Simulation summary

We ran TPSS on a neutral vacant Hf site in ZrSi2-type HfGe2 (in the hafnium-rich limit, using a cell of 30 atoms) (remark: doubtful: it includes the strain energy of another functional's geometry) and found that its energy of formation is 2.3 eV. We ran LDA on the (100) surface of stishovite (SiO2) [P42/mnm] (10.5 Å film) (remark: doubtful: it includes the strain energy of another functional's geometry) and found that its surface energy σ is 1.6 J/m^2. As measured, SiO2 (amorphous) has a mean surface energy of 0.27 J/m² (surface enthalpy). When the (1 1 0) facet of tetragonal TiNiCu [I4mm, #107] (slab thickness = 4.4 Å) is calculated with PBE, the electronic DOS in a window of about ±0.2 eV centered on the Fermi energy is 0.907 states/eV per atom. When the (001) surface of NiH [Fm-3m] (9.3 Å film) is calculated with PBE, the film thickness measured between the outermost atomic centers is 7.786 angstrom and the shortest interatomic distance is 1.774 angstrom. When trigonal InGaAlN3 [P3m1, #156] is calculated with PBE, the K_0 is 155 GPa. When the (0 0 1) facet of rock-salt LiBr [Fm-3m, #225] (slab thickness = 8.3 Å) is calculated with HSE06@PBE, the electron affinity χ is 1.5 eV. When the (11-20) surface of GaAlNP [P3m1] (5.2 Å film) is calculated with optB86b-vdW, the calculated direct gap E_g,dir is 1.290 eV. When orthorhombic HfZr2Ni3Al3 [Amm2, #38] is calculated with PET-OMat-S (machine-learned potential), the cell volume per atom is 16 Å3/atom. We ran r2SCAN+D3(BJ) on monoclinic Te5Se [C2, #5] and found that its average distance from Se to its 2 nearest neighbors is 2.630 angstrom and its average distance from Te to its 2 nearest neighbors is 2.804 angstrom. When the (1 1 0) facet of tetragonal ordered InP0.5As0.5 [I-42d, #122] (slab thickness = 4.3 Å) is calculated with PBE, the surface energy σ is 0.4 J/m^2. We ran PBE on a film, in (10-10) orientation, of Fe2Ni (thickness ≈ 10 Å, indexed as {211} in the underlying cubic cell, Ru substituted for the outermost Fe) and found that its electron work function is 4.7 eV. When a 2D form of monoclinic PdTa2S2Se4 [Cm, #8] (2L) is calculated with PBEsol, the calculated bandgap is 0.0 eV. We ran LDA on the (0 0 1) facet of m-HfO2 (slab thickness = 13.1 Å) and found that its valence band maximum below the vacuum level is 7.4 eV. When monoclinic LaYTaNbO8 [C2, #5] is calculated with PBEsol, the hole effective mass m_h* harmonically averaged over directions is 1.971 m_e and the alloy formation enthalpy from the C2 parent compounds LaYNb2O8 and LaYTa2O8 is 0.007 meV atom⁻¹. We ran PBE on trigonal ordered Ga0.5Al0.125In0.375Sb [P3m1, #156] and found that its cell volume per atom is 32 Å3/atom. When the (11-20) facet of rhombohedral GaAlNAs [R3m, #160] (slab thickness = 7.1 Å) is calculated with r2SCAN, the surface energy σ is 0.3 J/m^2. When the (10-11) surface of Sn4As3 [R-3m] (3.5 Å film) is calculated with PBE (remark: doubtful: it includes the strain energy of another functional's geometry), the surface energy σ is 0.5 J/m^2. We ran WC on a neutral vacant Pb site (site 2 of 3) in trigonal PbSiC2 [P3m1, #156] (calculated in a cell of 36 atoms) (remark: doubtful: the moment doesn't fit the electron count, so bands are partly filled on this k-mesh) and found that its total spin moment m_s of the cell is 2.25 Bohr magnetons and its maximum spin magnetic moment on a single atom is 0.574 Bohr magnetons. When triclinic ordered HfSi0.5Ge0.5O4 [P-1, #2] is calculated with PBEsol, the alloy formation enthalpy from the C2/m parent compounds Si3GeO8 and Hf3GeO8 is 62.86 meV atom⁻¹ and the hole effective mass m_h* harmonically averaged over directions is 1.980 m_e. When SrZn2AsSb [P3m1] is calculated with MACE-MPA-0 (machine-learned potential), the cell volume per atom is 25 Å3/atom. When the (1 1 0) facet of B2 KI (slab thickness = 6.1 Å) is calculated with r2SCAN, the electron affinity χ is 1.5 eV. In the lab, KI (Fm-3m) shows an electron affinity of 1.1 eV. We ran HSE06@PBE on ferroelectric LiTaO3 and found that its calculated direct gap E_g,dir is 5.653 eV. Experimentally, it has a smallest direct gap of 4.9 eV (298 K). We ran PBEsol on WSeTe [Pm] and found that its calculated direct gap E_g,dir is 0.966 eV. We ran PBE on FeCuCo2Mn2Ni2 [P4mm] and found that its cell volume per atom is 12 Å3/atom. We ran PBEsol on a neutral vacant In site (site 2 of 3) in triclinic ordered In0.5Al0.5As [P1, #1] (calculated in a cell of 24 atoms) and found that its calculated largest gap near E_F is 0.546 eV and its calculated E_gap (HOMO-LUMO) is 0.000 eV. We ran HSE06 on In3PAsSb [Imm2] and found that its calculated largest gap near E_F is 0.536 eV and its calculated E_gap (HOMO-LUMO) is 0.536 eV. We ran LDA on Al substituting for Ge in Ni4GeSi3 [R3] (1 in 4) (remark: doubtful: it includes the strain energy of another functional's geometry) and found that its substitutional energy is -1.7 eV. When Ca2Pb3Sb3 [P-4m2] is calculated with PBE, the enthalpy of formation is -0.4 eV/atom. When orthorhombic Fe3Co2 [Fmmm, #69] is calculated with PBEsol, the cell parameter a is 2.793 angstrom, the cell length b is 3.977 angstrom, the c is 19.76 angstrom, the crystallographic density D_x is 8.636 g/cc, the average distance from each atom to its closest neighbor is 2.415 angstrom and the shortest interatomic distance is 2.414 angstrom. We ran PBEsol on the (10-10) facet of hexagonal Pd6GeSi2 [P-62m, #189] (slab thickness = 5.7 Å) and found that its surface energy σ is 1.7 J/m^2. When the (0 0 1) facet of karrooite (MgTi2O5) [Cmcm, #63] (slab thickness = 15.2 Å) is calculated with MACE-MPA-0+D3(BJ) (machine-learned potential), the surface energy σ is 1.5 J/m^2. When rhombohedral ordered Ge0.9Si0.1 [R3m, #160] is calculated with r2SCAN, the calculated largest gap near E_F is 0.517 eV and the calculated E_gap (HOMO-LUMO) is 0.517 eV.